When monoclinic Mg2PtAg2Pd (Pm) is calculated with SCAN+rVV10 (remark: doubtful: it includes the strain energy of another functional's geometry), the energy relative to the composition-weighted average of Mg2PtPd3 and Mg2PtAg3 in their Cmmm forms is -18.34 meV/atom.